Calculated properties

| formula | symmetry | functional | lowest zone-center optical phonon frequency (negative if imaginary) [cm⁻¹] |
|---|---|---|---|
| tetragonal PdBa2 | I4/mmm | PBEsol | 33.68 |